wurtzite AlN, Ca-Ga pair (Ca_Al–Ga_Al), q = +1, S = 1, approximate C1 symmetry / PBEsol on HSE06 geometries / net spin on all the Al atoms: 0.03 electrons / net spin on all the Ca atoms: 0.09 electrons / net spin on all the Ga atoms: 0.00 electrons / net spin on all the N atoms: 1.88 electrons
alpha-Al2O3 (R-3c), interstitial Ir, charge +2, spin 1/2, about Ci symmetry / DFT-HSE06 / net spin on all the Al atoms: 0.00 electrons / net spin on all the Ir atoms: 0.66 electrons / net spin on all the O atoms: 0.34 electrons